Relaxed structures from a DFT study of an adlayer of PF3 on Al-terminated Ni2Al3(10-11)

They can include metastable forms and reference structures, such as a clean host or a free molecule. Learned potentials proposed many of the starting structures, and made any amorphous part.

A slab (Al60F6Ni30P2), relaxed in rev-vdW-DF2 with the first 50 atoms held:
98
Lattice="11.7163 0 0 -5.5533 10.3166 0 0 0 25" pbc="T T F"
Al 5.361 1.13 6
Al 1.908 3.193 6
Al -1.546 5.256 6
Al 6.716 7.32 6
Al 3.262 9.383 6
Al 2.685 0.572 6.107
Al 8.154 1.882 6.054
Al -0.769 2.635 6.107
Al 4.7 3.946 6.054
Al 7.493 4.698 6.107
Al 1.246 6.009 6.054
Al 4.039 6.762 6.107
Al -2.208 8.072 6.054
Al 0.585 8.825 6.107
Al 6.055 10.136 6.054
Ni 9.837 0.777 7.418
Ni 6.383 2.841 7.418
Ni 2.929 4.904 7.418
Ni -0.524 6.967 7.418
Ni -3.978 9.031 7.418
Ni 7.162 0.221 7.528
Ni 3.708 2.284 7.528
Ni 0.254 4.348 7.528
Ni -3.2 6.411 7.528
Ni 5.063 8.474 7.528
Al 2.598 0.427 8.839
Al -0.856 2.49 8.839
Al 7.407 4.553 8.839
Al 3.953 6.617 8.839
Al 0.499 8.68 8.839
Al 5.391 1.179 8.892
Al 8.184 1.932 8.946
Al 1.937 3.243 8.892
Al 4.73 3.995 8.946
Al -1.517 5.306 8.892
Al 1.276 6.059 8.946
Al 6.746 7.369 8.892
Al -2.178 8.122 8.946
Al 3.292 9.433 8.892
Al 6.085 10.185 8.946
Ni 7.074 0.074 10.257
Ni 3.62 2.138 10.257
Ni 0.166 4.201 10.257
Ni -3.287 6.264 10.257
Ni 4.975 8.328 10.257
Ni 0.945 1.582 10.366
Ni 9.207 3.645 10.366
Ni 5.753 5.708 10.366
Ni 2.299 7.771 10.366
Ni -1.155 9.835 10.366
Al 8.117 1.806 11.642
Al 4.651 3.877 11.642
Al -2.244 8.011 11.642
Al 2.627 0.465 11.742
Al 1.985 3.296 11.714
Al 7.418 4.573 11.709
Al -1.504 5.378 11.724
Al 1.188 5.921 11.693
Al 6.803 7.415 11.724
Al 0.519 8.723 11.742
Al 3.316 9.5 11.714
Al 6.006 10.042 11.694
Al 5.421 1.229 11.762
Al -0.819 2.553 11.76
Al 3.991 6.679 11.76
Ni 9.911 0.859 13.218
Ni 0.829 1.409 13.224
Ni 9.1 3.438 13.234
Ni 2.966 5.007 13.218
Ni 5.622 5.516 13.235
Ni -0.464 7.058 13.231
Ni 2.202 7.587 13.223
Ni -3.926 9.127 13.232
Ni 6.44 2.935 13.253
Ni -1.269 9.643 13.285
Al 1.803 3.267 14.347
Al 3.376 9.326 14.347
Al 5.354 1.117 14.446
Al 7.979 1.541 14.394
Al 4.483 3.629 14.394
Al 7.572 4.831 14.427
Al -1.453 5.195 14.368
Al 6.617 7.374 14.367
Al -2.418 7.719 14.375
Al 2.67 0.612 14.569
Al 1.141 5.849 14.627
Al 0.628 8.831 14.569
Al 5.965 9.968 14.628
Al -0.833 2.554 14.672
Al 3.998 6.667 14.672
F 2.268 0.409 16.414
F -0.943 2.308 16.359
F 3.831 6.453 16.359
F 0.642 8.38 16.413
P 0.982 6.627 16.955
P -4.989 10.191 16.955
F -0.608 6.338 17.188
F -4.487 8.653 17.181

A slab (Al60F6Ni30P2), relaxed in rev-vdW-DF2 with the first 50 atoms held:
98
Lattice="11.7163 0 0 -5.5533 10.3166 0 0 0 25" pbc="T T F"
Al 5.361 1.13 6
Al 1.908 3.193 6
Al -1.546 5.256 6
Al 6.716 7.32 6
Al 3.262 9.383 6
Al 2.685 0.572 6.107
Al 8.154 1.882 6.054
Al -0.769 2.635 6.107
Al 4.7 3.946 6.054
Al 7.493 4.698 6.107
Al 1.246 6.009 6.054
Al 4.039 6.762 6.107
Al -2.208 8.072 6.054
Al 0.585 8.825 6.107
Al 6.055 10.136 6.054
Ni 9.837 0.777 7.418
Ni 6.383 2.841 7.418
Ni 2.929 4.904 7.418
Ni -0.524 6.967 7.418
Ni -3.978 9.031 7.418
Ni 7.162 0.221 7.528
Ni 3.708 2.284 7.528
Ni 0.254 4.348 7.528
Ni -3.2 6.411 7.528
Ni 5.063 8.474 7.528
Al 2.598 0.427 8.839
Al -0.856 2.49 8.839
Al 7.407 4.553 8.839
Al 3.953 6.617 8.839
Al 0.499 8.68 8.839
Al 5.391 1.179 8.892
Al 8.184 1.932 8.946
Al 1.937 3.243 8.892
Al 4.73 3.995 8.946
Al -1.517 5.306 8.892
Al 1.276 6.059 8.946
Al 6.746 7.369 8.892
Al -2.178 8.122 8.946
Al 3.292 9.433 8.892
Al 6.085 10.185 8.946
Ni 7.074 0.074 10.257
Ni 3.62 2.138 10.257
Ni 0.166 4.201 10.257
Ni -3.287 6.264 10.257
Ni 4.975 8.328 10.257
Ni 0.945 1.582 10.366
Ni 9.207 3.645 10.366
Ni 5.753 5.708 10.366
Ni 2.299 7.771 10.366
Ni -1.155 9.835 10.366
Al 4.651 3.878 11.629
Al -2.251 8.001 11.638
Al 2.628 0.467 11.748
Al 5.433 1.234 11.743
Al 8.129 1.794 11.651
Al 1.984 3.301 11.723
Al 7.43 4.566 11.698
Al 1.179 5.921 11.698
Al 3.965 6.653 11.718
Al 6.792 7.411 11.738
Al 3.319 9.482 11.737
Al 6.006 10.044 11.673
Al -0.83 2.542 11.758
Al -1.514 5.365 11.754
Al 0.517 8.732 11.752
Ni 0.843 1.415 13.16
Ni 6.452 2.942 13.233
Ni 2.973 5.028 13.224
Ni 5.664 5.521 13.18
Ni -0.464 7.042 13.23
Ni 2.173 7.616 13.206
Ni -1.291 9.653 13.229
Ni 9.899 0.832 13.252
Ni 9.116 3.421 13.261
Ni -3.941 9.115 13.254
Al 5.255 1.175 14.413
Al 7.947 1.564 14.421
Al 1.832 3.343 14.405
Al 4.535 3.71 14.37
Al 7.608 4.803 14.426
Al -1.327 5.118 14.413
Al 6.717 7.289 14.398
Al -2.378 7.72 14.385
Al 3.2 9.369 14.39
Al 4.1 6.803 14.517
Al 2.605 0.576 14.597
Al -0.763 2.487 14.643
Al 0.486 8.835 14.628
Al 5.843 9.776 14.551
Al 1.202 5.957 14.67
F 1.884 3.153 16.291
F 3.814 6.344 16.33
F 0.115 8.637 16.293
F 6.006 9.995 16.317
P 0.932 1.513 16.356
P 2.081 6.828 16.828
F 1.971 5.611 17.885
F 0.945 1.524 17.963

A slab (Al60F6Ni30P2), relaxed in rev-vdW-DF2 with the first 50 atoms held:
98
Lattice="11.7163 0 0 -5.5533 10.3166 0 0 0 25" pbc="T T F"
Al 5.361 1.13 6
Al 1.908 3.193 6
Al -1.546 5.256 6
Al 6.716 7.32 6
Al 3.262 9.383 6
Al 2.685 0.572 6.107
Al 8.154 1.882 6.054
Al -0.769 2.635 6.107
Al 4.7 3.946 6.054
Al 7.493 4.698 6.107
Al 1.246 6.009 6.054
Al 4.039 6.762 6.107
Al -2.208 8.072 6.054
Al 0.585 8.825 6.107
Al 6.055 10.136 6.054
Ni 9.837 0.777 7.418
Ni 6.383 2.841 7.418
Ni 2.929 4.904 7.418
Ni -0.524 6.967 7.418
Ni -3.978 9.031 7.418
Ni 7.162 0.221 7.528
Ni 3.708 2.284 7.528
Ni 0.254 4.348 7.528
Ni -3.2 6.411 7.528
Ni 5.063 8.474 7.528
Al 2.598 0.427 8.839
Al -0.856 2.49 8.839
Al 7.407 4.553 8.839
Al 3.953 6.617 8.839
Al 0.499 8.68 8.839
Al 5.391 1.179 8.892
Al 8.184 1.932 8.946
Al 1.937 3.243 8.892
Al 4.73 3.995 8.946
Al -1.517 5.306 8.892
Al 1.276 6.059 8.946
Al 6.746 7.369 8.892
Al -2.178 8.122 8.946
Al 3.292 9.433 8.892
Al 6.085 10.185 8.946
Ni 7.074 0.074 10.257
Ni 3.62 2.138 10.257
Ni 0.166 4.201 10.257
Ni -3.287 6.264 10.257
Ni 4.975 8.328 10.257
Ni 0.945 1.582 10.366
Ni 9.207 3.645 10.366
Ni 5.753 5.708 10.366
Ni 2.299 7.771 10.366
Ni -1.155 9.835 10.366
Al 8.121 1.814 11.646
Al -2.259 8.007 11.64
Al 5.451 1.228 11.733
Al -0.827 2.529 11.737
Al 1.972 3.318 11.691
Al 4.646 3.853 11.703
Al 7.42 4.566 11.704
Al 1.194 5.921 11.683
Al 3.979 6.665 11.743
Al 6.791 7.404 11.749
Al 0.499 8.697 11.704
Al 3.308 9.5 11.724
Al 6 10.038 11.693
Al 2.633 0.485 11.762
Al -1.505 5.366 11.767
Ni 9.889 0.878 13.236
Ni 0.848 1.386 13.209
Ni 9.123 3.449 13.243
Ni 3.01 4.994 13.239
Ni 5.649 5.547 13.196
Ni 2.184 7.597 13.191
Ni -3.941 9.117 13.234
Ni -1.295 9.655 13.229
Ni 6.424 2.971 13.279
Ni -0.435 7.05 13.293
Al 2.039 3.129 14.295
Al 5.201 1.234 14.37
Al 7.933 1.565 14.39
Al 7.594 4.848 14.418
Al -1.433 5.191 14.44
Al 6.634 7.375 14.419
Al -2.405 7.729 14.38
Al 0.645 8.988 14.414
Al 3.301 9.368 14.372
Al -0.702 2.624 14.569
Al 1.185 5.772 14.575
Al 4.026 6.776 14.589
Al 5.93 9.962 14.615
Al 2.623 0.468 14.686
Al 4.654 3.875 14.712
F 2.435 0.237 16.368
F -0.644 2.18 16.416
F 4.786 4.217 16.382
F 1.606 5.98 16.426
P 3.28 6.571 16.93
P 11.348 0.422 16.95
F 2.715 8.089 17.141
F 9.748 0.211 17.188

A slab (Al60F9Ni30P3), relaxed in rev-vdW-DF2 with the first 50 atoms held:
102
Lattice="11.7163 0 0 -5.5533 10.3166 0 0 0 25" pbc="T T F"
Al 5.361 1.13 6
Al 1.908 3.193 6
Al -1.546 5.256 6
Al 6.716 7.32 6
Al 3.262 9.383 6
Al 2.685 0.572 6.107
Al 8.154 1.882 6.054
Al -0.769 2.635 6.107
Al 4.7 3.946 6.054
Al 7.493 4.698 6.107
Al 1.246 6.009 6.054
Al 4.039 6.762 6.107
Al -2.208 8.072 6.054
Al 0.585 8.825 6.107
Al 6.055 10.136 6.054
Ni 9.837 0.777 7.418
Ni 6.383 2.841 7.418
Ni 2.929 4.904 7.418
Ni -0.524 6.967 7.418
Ni -3.978 9.031 7.418
Ni 7.162 0.221 7.528
Ni 3.708 2.284 7.528
Ni 0.254 4.348 7.528
Ni -3.2 6.411 7.528
Ni 5.063 8.474 7.528
Al 2.598 0.427 8.839
Al -0.856 2.49 8.839
Al 7.407 4.553 8.839
Al 3.953 6.617 8.839
Al 0.499 8.68 8.839
Al 5.391 1.179 8.892
Al 8.184 1.932 8.946
Al 1.937 3.243 8.892
Al 4.73 3.995 8.946
Al -1.517 5.306 8.892
Al 1.276 6.059 8.946
Al 6.746 7.369 8.892
Al -2.178 8.122 8.946
Al 3.292 9.433 8.892
Al 6.085 10.185 8.946
Ni 7.074 0.074 10.257
Ni 3.62 2.138 10.257
Ni 0.166 4.201 10.257
Ni -3.287 6.264 10.257
Ni 4.975 8.328 10.257
Ni 0.945 1.582 10.366
Ni 9.207 3.645 10.366
Ni 5.753 5.708 10.366
Ni 2.299 7.771 10.366
Ni -1.155 9.835 10.366
Al 8.114 1.807 11.638
Al 6.008 10.065 11.638
Al 2.619 0.478 11.729
Al 5.44 1.236 11.698
Al -0.838 2.519 11.727
Al 4.625 3.864 11.656
Al 7.442 4.596 11.729
Al 1.188 5.911 11.694
Al 3.96 6.614 11.693
Al 6.772 7.439 11.698
Al -2.243 7.967 11.656
Al 0.494 8.685 11.694
Al 1.959 3.288 11.794
Al -1.487 5.347 11.794
Al 3.319 9.479 11.781
Ni 2.226 7.649 13.126
Ni 0.833 1.4 13.209
Ni 6.41 2.946 13.177
Ni 9.1 3.461 13.209
Ni 2.959 5.01 13.242
Ni 5.68 5.499 13.172
Ni -0.445 7.044 13.242
Ni -3.898 9.104 13.177
Ni -1.304 9.671 13.172
Ni 9.877 0.844 13.271
Al 5.208 1.227 14.322
Al 6.874 7.231 14.323
Al 7.891 1.546 14.366
Al 4.179 6.768 14.449
Al 5.883 9.743 14.366
Al -0.782 2.614 14.499
Al 1.821 3.269 14.537
Al 4.559 3.797 14.52
Al -1.439 5.216 14.537
Al -2.271 7.878 14.52
Al 0.524 8.951 14.45
Al 2.598 0.517 14.611
Al 7.487 4.596 14.611
Al 3.241 9.348 14.561
Al 1.258 6.029 14.658
F 4.034 6.697 16.248
F 0.528 8.792 16.247
F 2.317 0.246 16.269
F 7.381 4.218 16.269
P 2.273 7.724 16.331
F 4.351 3.887 16.378
F -2.094 7.738 16.377
P 2.737 3.089 16.846
P -2.033 5.939 16.846
F 2.188 4.501 17.436
F -0.53 6.124 17.437
F 2.258 7.702 17.928

A slab (Al60F9Ni30P3), relaxed in rev-vdW-DF2 with the first 50 atoms held:
102
Lattice="11.7163 0 0 -5.5533 10.3166 0 0 0 25" pbc="T T F"
Al 5.361 1.13 6
Al 1.908 3.193 6
Al -1.546 5.256 6
Al 6.716 7.32 6
Al 3.262 9.383 6
Al 2.685 0.572 6.107
Al 8.154 1.882 6.054
Al -0.769 2.635 6.107
Al 4.7 3.946 6.054
Al 7.493 4.698 6.107
Al 1.246 6.009 6.054
Al 4.039 6.762 6.107
Al -2.208 8.072 6.054
Al 0.585 8.825 6.107
Al 6.055 10.136 6.054
Ni 9.837 0.777 7.418
Ni 6.383 2.841 7.418
Ni 2.929 4.904 7.418
Ni -0.524 6.967 7.418
Ni -3.978 9.031 7.418
Ni 7.162 0.221 7.528
Ni 3.708 2.284 7.528
Ni 0.254 4.348 7.528
Ni -3.2 6.411 7.528
Ni 5.063 8.474 7.528
Al 2.598 0.427 8.839
Al -0.856 2.49 8.839
Al 7.407 4.553 8.839
Al 3.953 6.617 8.839
Al 0.499 8.68 8.839
Al 5.391 1.179 8.892
Al 8.184 1.932 8.946
Al 1.937 3.243 8.892
Al 4.73 3.995 8.946
Al -1.517 5.306 8.892
Al 1.276 6.059 8.946
Al 6.746 7.369 8.892
Al -2.178 8.122 8.946
Al 3.292 9.433 8.892
Al 6.085 10.185 8.946
Ni 7.074 0.074 10.257
Ni 3.62 2.138 10.257
Ni 0.166 4.201 10.257
Ni -3.287 6.264 10.257
Ni 4.975 8.328 10.257
Ni 0.945 1.582 10.366
Ni 9.207 3.645 10.366
Ni 5.753 5.708 10.366
Ni 2.299 7.771 10.366
Ni -1.155 9.835 10.366
Al 4.655 3.857 11.636
Al 1.19 5.927 11.636
Al 2.606 0.43 11.698
Al 5.44 1.236 11.725
Al 8.121 1.792 11.651
Al -0.856 2.498 11.698
Al 1.958 3.278 11.745
Al 7.413 4.572 11.707
Al -1.49 5.376 11.724
Al 3.975 6.654 11.706
Al -2.271 8 11.651
Al 0.512 8.694 11.707
Al 5.99 10.027 11.684
Al 6.787 7.404 11.765
Al 3.303 9.486 11.764
Ni 0.866 1.451 13.111
Ni 9.9 0.822 13.231
Ni 9.086 3.495 13.187
Ni 2.95 4.939 13.166
Ni 5.646 5.556 13.167
Ni 2.216 7.605 13.167
Ni -3.969 9.107 13.232
Ni -1.229 9.657 13.187
Ni 6.449 2.916 13.255
Ni -0.489 7.061 13.254
Al 5.246 1.218 14.431
Al 4.547 3.736 14.4
Al -1.415 5.197 14.43
Al 1.133 5.774 14.4
Al 2.716 0.476 14.483
Al 8.049 1.617 14.452
Al -0.867 2.618 14.483
Al 1.883 3.149 14.491
Al 7.472 4.749 14.479
Al 3.93 6.579 14.482
Al 6.33 7.577 14.456
Al -2.391 7.854 14.452
Al 0.64 8.83 14.479
Al 3.672 9.165 14.456
Al 6.104 10.219 14.651
P 7.124 0.033 16.209
P -3.347 6.288 16.209
F 6.652 7.274 16.241
F 3.251 9.305 16.241
F 2.602 0.378 16.292
F 5.462 1.014 16.265
F -0.906 2.471 16.288
F -1.696 5.291 16.265
P 0.878 1.465 16.401
F 8.26 6.135 17.806
F 1.488 10.181 17.805
F 0.751 1.254 17.985

A slab (Al60F9Ni30P3), relaxed in rev-vdW-DF2 with the first 50 atoms held:
102
Lattice="11.7163 0 0 -5.5533 10.3166 0 0 0 25" pbc="T T F"
Al 5.361 1.13 6
Al 1.908 3.193 6
Al -1.546 5.256 6
Al 6.716 7.32 6
Al 3.262 9.383 6
Al 2.685 0.572 6.107
Al 8.154 1.882 6.054
Al -0.769 2.635 6.107
Al 4.7 3.946 6.054
Al 7.493 4.698 6.107
Al 1.246 6.009 6.054
Al 4.039 6.762 6.107
Al -2.208 8.072 6.054
Al 0.585 8.825 6.107
Al 6.055 10.136 6.054
Ni 9.837 0.777 7.418
Ni 6.383 2.841 7.418
Ni 2.929 4.904 7.418
Ni -0.524 6.967 7.418
Ni -3.978 9.031 7.418
Ni 7.162 0.221 7.528
Ni 3.708 2.284 7.528
Ni 0.254 4.348 7.528
Ni -3.2 6.411 7.528
Ni 5.063 8.474 7.528
Al 2.598 0.427 8.839
Al -0.856 2.49 8.839
Al 7.407 4.553 8.839
Al 3.953 6.617 8.839
Al 0.499 8.68 8.839
Al 5.391 1.179 8.892
Al 8.184 1.932 8.946
Al 1.937 3.243 8.892
Al 4.73 3.995 8.946
Al -1.517 5.306 8.892
Al 1.276 6.059 8.946
Al 6.746 7.369 8.892
Al -2.178 8.122 8.946
Al 3.292 9.433 8.892
Al 6.085 10.185 8.946
Ni 7.074 0.074 10.257
Ni 3.62 2.138 10.257
Ni 0.166 4.201 10.257
Ni -3.287 6.264 10.257
Ni 4.975 8.328 10.257
Ni 0.945 1.582 10.366
Ni 9.207 3.645 10.366
Ni 5.753 5.708 10.366
Ni 2.299 7.771 10.366
Ni -1.155 9.835 10.366
Al -2.225 7.993 11.632
Al 8.09 1.791 11.712
Al -0.841 2.509 11.691
Al 1.978 3.315 11.712
Al 4.647 3.851 11.7
Al 7.41 4.56 11.678
Al 1.197 5.924 11.697
Al 3.956 6.667 11.729
Al 6.796 7.41 11.695
Al 3.335 9.493 11.722
Al 6 10.043 11.654
Al 2.667 0.499 11.779
Al 5.412 1.246 11.782
Al -1.496 5.36 11.766
Al 0.518 8.736 11.768
Ni 0.867 1.384 13.092
Ni 9.154 3.512 13.135
Ni 5.632 5.577 13.144
Ni -3.952 9.09 13.129
Ni 9.883 0.903 13.243
Ni 6.473 2.973 13.235
Ni 3.022 5.002 13.222
Ni -0.457 7.018 13.239
Ni 2.157 7.63 13.229
Ni -1.279 9.653 13.262
Al 2.058 3.128 14.345
Al 6.574 7.4 14.338
Al -2.461 7.673 14.335
Al 7.516 4.878 14.413
Al 3.117 9.528 14.351
Al 5.582 1.084 14.464
Al -0.592 2.607 14.478
Al -1.458 5.181 14.525
Al 5.875 9.938 14.537
Al 1.169 5.736 14.602
Al 3.959 6.806 14.596
Al 8.152 1.926 14.696
Al 4.712 3.889 14.651
Al 0.459 8.701 14.697
Al 2.338 0.268 14.76
P 3.685 1.842 15.816
F -4.655 10.287 15.953
F -0.722 2.389 16.229
F 4.961 4.444 16.238
P 9.157 3.612 16.344
F 7.594 4.651 16.262
F 3.472 6.751 16.423
F 0.394 8.502 16.387
P 1.798 6.141 16.955
F 2.291 4.635 17.285
F 3.636 2.122 17.404
F 9.101 3.526 17.942

A slab (Al60F9Ni30P3), relaxed in rev-vdW-DF2 with the first 50 atoms held:
102
Lattice="11.7163 0 0 -5.5533 10.3166 0 0 0 25" pbc="T T F"
Al 5.361 1.13 6
Al 1.908 3.193 6
Al -1.546 5.256 6
Al 6.716 7.32 6
Al 3.262 9.383 6
Al 2.685 0.572 6.107
Al 8.154 1.882 6.054
Al -0.769 2.635 6.107
Al 4.7 3.946 6.054
Al 7.493 4.698 6.107
Al 1.246 6.009 6.054
Al 4.039 6.762 6.107
Al -2.208 8.072 6.054
Al 0.585 8.825 6.107
Al 6.055 10.136 6.054
Ni 9.837 0.777 7.418
Ni 6.383 2.841 7.418
Ni 2.929 4.904 7.418
Ni -0.524 6.967 7.418
Ni -3.978 9.031 7.418
Ni 7.162 0.221 7.528
Ni 3.708 2.284 7.528
Ni 0.254 4.348 7.528
Ni -3.2 6.411 7.528
Ni 5.063 8.474 7.528
Al 2.598 0.427 8.839
Al -0.856 2.49 8.839
Al 7.407 4.553 8.839
Al 3.953 6.617 8.839
Al 0.499 8.68 8.839
Al 5.391 1.179 8.892
Al 8.184 1.932 8.946
Al 1.937 3.243 8.892
Al 4.73 3.995 8.946
Al -1.517 5.306 8.892
Al 1.276 6.059 8.946
Al 6.746 7.369 8.892
Al -2.178 8.122 8.946
Al 3.292 9.433 8.892
Al 6.085 10.185 8.946
Ni 7.074 0.074 10.257
Ni 3.62 2.138 10.257
Ni 0.166 4.201 10.257
Ni -3.287 6.264 10.257
Ni 4.975 8.328 10.257
Ni 0.945 1.582 10.366
Ni 9.207 3.645 10.366
Ni 5.753 5.708 10.366
Ni 2.299 7.771 10.366
Ni -1.155 9.835 10.366
Al 8.103 1.803 11.63
Al 4.652 3.885 11.649
Al 2.59 0.426 11.703
Al 5.418 1.248 11.729
Al -0.815 2.524 11.743
Al 1.978 3.298 11.717
Al 7.412 4.575 11.702
Al 1.205 5.912 11.686
Al -2.267 7.972 11.688
Al 0.505 8.714 11.701
Al 3.326 9.482 11.745
Al 5.996 10.031 11.705
Al -1.48 5.349 11.757
Al 3.99 6.681 11.765
Al 6.763 7.42 11.801
Ni 0.863 1.413 13.116
Ni 9.157 3.481 13.121
Ni -1.268 9.719 13.091
Ni 9.863 0.843 13.207
Ni 6.391 2.937 13.194
Ni 3.005 4.994 13.175
Ni -0.444 7.037 13.161
Ni 2.186 7.655 13.17
Ni 5.652 5.558 13.275
Ni -3.92 9.096 13.334
Al 5.467 1.065 14.424
Al 8.056 1.817 14.407
Al 1.829 3.257 14.373
Al 7.55 4.607 14.447
Al -1.523 5.268 14.437
Al 2.942 9.568 14.44
Al 2.683 0.594 14.54
Al 4.543 3.712 14.512
Al 7.06 7.158 14.511
Al 1.25 5.926 14.642
Al -2.122 7.976 14.602
Al 0.41 8.769 14.557
Al -0.773 2.475 14.655
Al 3.899 6.698 14.664
Al 5.977 10.097 14.674
P 0.147 4.25 15.939
F -0.463 1.13 15.952
F 2.541 6.354 15.954
F -0.844 8.42 15.95
P 4.97 8.352 16.148
F 2.717 0.57 16.248
F 3.29 9.342 16.235
F 6.601 7.337 16.284
F 4.789 3.475 16.399
P 5.276 1.728 16.799
F 6.854 2.191 16.963
F 4.91 8.308 17.738

A slab (Al60F12Ni30P4), relaxed in rev-vdW-DF2 with the first 50 atoms held:
106
Lattice="11.7163 0 0 -5.5533 10.3166 0 0 0 25" pbc="T T F"
Al 5.361 1.13 6
Al 1.908 3.193 6
Al -1.546 5.256 6
Al 6.716 7.32 6
Al 3.262 9.383 6
Al 2.685 0.572 6.107
Al 8.154 1.882 6.054
Al -0.769 2.635 6.107
Al 4.7 3.946 6.054
Al 7.493 4.698 6.107
Al 1.246 6.009 6.054
Al 4.039 6.762 6.107
Al -2.208 8.072 6.054
Al 0.585 8.825 6.107
Al 6.055 10.136 6.054
Ni 9.837 0.777 7.418
Ni 6.383 2.841 7.418
Ni 2.929 4.904 7.418
Ni -0.524 6.967 7.418
Ni -3.978 9.031 7.418
Ni 7.162 0.221 7.528
Ni 3.708 2.284 7.528
Ni 0.254 4.348 7.528
Ni -3.2 6.411 7.528
Ni 5.063 8.474 7.528
Al 2.598 0.427 8.839
Al -0.856 2.49 8.839
Al 7.407 4.553 8.839
Al 3.953 6.617 8.839
Al 0.499 8.68 8.839
Al 5.391 1.179 8.892
Al 8.184 1.932 8.946
Al 1.937 3.243 8.892
Al 4.73 3.995 8.946
Al -1.517 5.306 8.892
Al 1.276 6.059 8.946
Al 6.746 7.369 8.892
Al -2.178 8.122 8.946
Al 3.292 9.433 8.892
Al 6.085 10.185 8.946
Ni 7.074 0.074 10.257
Ni 3.62 2.138 10.257
Ni 0.166 4.201 10.257
Ni -3.287 6.264 10.257
Ni 4.975 8.328 10.257
Ni 0.945 1.582 10.366
Ni 9.207 3.645 10.366
Ni 5.753 5.708 10.366
Ni 2.299 7.771 10.366
Ni -1.155 9.835 10.366
Al 4.645 3.863 11.644
Al -2.257 7.981 11.644
Al 2.581 0.45 11.69
Al 5.429 1.242 11.717
Al 8.113 1.781 11.683
Al -0.838 2.52 11.748
Al 7.434 4.549 11.691
Al 1.185 5.903 11.689
Al 3.955 6.625 11.685
Al 6.781 7.43 11.729
Al 0.501 8.674 11.676
Al 3.322 9.481 11.749
Al 5.985 10.053 11.675
Al 1.971 3.292 11.77
Al -1.492 5.358 11.779
Ni 5.729 5.577 13.117
Ni 2.213 7.619 13.118
Ni -1.266 9.743 13.101
Ni 0.821 1.434 13.201
Ni 6.419 2.887 13.179
Ni 9.135 3.463 13.202
Ni 2.964 5.019 13.227
Ni -0.436 7.049 13.227
Ni -3.952 9.083 13.187
Ni 9.872 0.846 13.254
Al 5.234 1.243 14.448
Al 4.671 3.943 14.425
Al -2.18 8.043 14.427
Al 0.56 8.998 14.428
Al 2.551 0.44 14.462
Al 1.949 3.227 14.524
Al 7.439 4.508 14.464
Al -1.514 5.288 14.542
Al 4.188 6.794 14.457
Al 6.863 7.285 14.476
Al 3.244 9.336 14.456
Al 5.903 9.879 14.549
Al 7.988 1.64 14.598
Al -0.793 2.608 14.639
Al 1.219 5.962 14.678
F 2.595 0.38 16.224
P 3.662 2.214 16.239
F 7.407 4.577 16.239
P -3.225 6.311 16.236
F 3.997 6.603 16.234
F -2.234 7.977 16.25
F 0.499 8.699 16.228
F 8.177 1.79 16.288
F 4.658 3.847 16.257
P 2.207 7.671 16.32
F 11.457 0.101 16.396
P -0.819 1.759 16.97
F 0.666 2.211 17.441
F 3.727 2.154 17.836
F -3.263 6.33 17.837
F 2.13 7.554 17.914

A slab (Al60F12Ni30P4), relaxed in rev-vdW-DF2 with the first 50 atoms held:
106
Lattice="11.7163 0 0 -5.5533 10.3166 0 0 0 25" pbc="T T F"
Al 5.361 1.13 6
Al 1.908 3.193 6
Al -1.546 5.256 6
Al 6.716 7.32 6
Al 3.262 9.383 6
Al 2.685 0.572 6.107
Al 8.154 1.882 6.054
Al -0.769 2.635 6.107
Al 4.7 3.946 6.054
Al 7.493 4.698 6.107
Al 1.246 6.009 6.054
Al 4.039 6.762 6.107
Al -2.208 8.072 6.054
Al 0.585 8.825 6.107
Al 6.055 10.136 6.054
Ni 9.837 0.777 7.418
Ni 6.383 2.841 7.418
Ni 2.929 4.904 7.418
Ni -0.524 6.967 7.418
Ni -3.978 9.031 7.418
Ni 7.162 0.221 7.528
Ni 3.708 2.284 7.528
Ni 0.254 4.348 7.528
Ni -3.2 6.411 7.528
Ni 5.063 8.474 7.528
Al 2.598 0.427 8.839
Al -0.856 2.49 8.839
Al 7.407 4.553 8.839
Al 3.953 6.617 8.839
Al 0.499 8.68 8.839
Al 5.391 1.179 8.892
Al 8.184 1.932 8.946
Al 1.937 3.243 8.892
Al 4.73 3.995 8.946
Al -1.517 5.306 8.892
Al 1.276 6.059 8.946
Al 6.746 7.369 8.892
Al -2.178 8.122 8.946
Al 3.292 9.433 8.892
Al 6.085 10.185 8.946
Ni 7.074 0.074 10.257
Ni 3.62 2.138 10.257
Ni 0.166 4.201 10.257
Ni -3.287 6.264 10.257
Ni 4.975 8.328 10.257
Ni 0.945 1.582 10.366
Ni 9.207 3.645 10.366
Ni 5.753 5.708 10.366
Ni 2.299 7.771 10.366
Ni -1.155 9.835 10.366
Al 2.597 0.438 11.668
Al 5.426 1.234 11.729
Al 8.101 1.8 11.686
Al 1.969 3.319 11.709
Al 4.648 3.854 11.658
Al 7.435 4.583 11.742
Al 1.197 5.93 11.662
Al 3.97 6.634 11.72
Al 6.759 7.441 11.737
Al -2.257 7.96 11.682
Al 0.521 8.676 11.695
Al 3.316 9.49 11.743
Al 5.994 10.069 11.651
Al -0.844 2.557 11.771
Al -1.461 5.336 11.784
Ni 5.665 5.542 13.112
Ni -1.212 9.694 13.066
Ni 9.886 0.862 13.218
Ni 0.814 1.449 13.157
Ni 6.406 2.89 13.221
Ni 9.078 3.49 13.224
Ni 2.976 4.987 13.245
Ni -0.478 7.061 13.236
Ni 2.251 7.589 13.192
Ni -3.885 9.12 13.198
Al 2.654 0.631 14.405
Al 5.335 1.071 14.437
Al 1.98 3.144 14.376
Al -1.989 5.548 14.437
Al 7.099 7.227 14.396
Al 3.395 9.358 14.438
Al 4.54 3.645 14.495
Al 1.134 5.872 14.487
Al 0.727 8.825 14.489
Al 6.023 9.882 14.455
Al 7.974 1.677 14.583
Al 7.301 4.558 14.627
Al 4.15 6.731 14.566
Al -2.117 8.181 14.648
Al -0.896 2.533 14.702
P 0.112 4.33 16.145
F 1.733 3.264 16.208
F -1.551 5.294 16.226
F 6.753 7.305 16.224
F 2.662 0.438 16.257
F 8.05 2.178 16.262
F 4.625 3.91 16.28
P 5.692 5.659 16.317
F 0.617 8.615 16.251
F 6.126 10.222 16.281
P -1.238 9.806 16.355
P 10.127 0.939 16.576
F 0.117 4.319 17.735
F 5.67 5.708 17.916
F -1.335 9.656 17.942
F 10.667 1.439 18.012
